First-principles data

[PET-MAD-S 1.6+D3(BJ) (machine-learned potential)] tetragonal ordered Cd₀.₂₅Hg₀.₇₅Se (space group I-42m, no. 121): volume = 29 Å³/atom
[PET-OMat-S (machine-learned potential)] RuTi2 (space group I4/mmm): volume = 15 Å³/atom